First-principles data

According to LDA, Ta2WMoAl12 (Pmmm) (+1.5% [001]/[010] shear strain) (remark: doubtful) has a N(E) within ~0.4 eV of EF of 0.375 states/eV per atom.
According to LDA, ordered Ta0.5Nb0.5Co2 (R-3m) (nonmagnetic calculation) (remark: doubtful: it includes the strain energy of another functional's geometry) has an E − E(FM start) of -0.77 meV per Co atom.
At the PBE level, Ti3VO8 (Cmmm) (initial structure: Cmmm, form 1) (remark: doubtful) shows a N(E) within ~0.4 eV of EF of 0.285 states/eV per atom and an electron spin polarization in an energy window around EF of 87.35 %.
At the revPBE level, ordered Sn0.2Ge0.8Se (R3m) shows a calculated min. direct gap of 0.623 eV.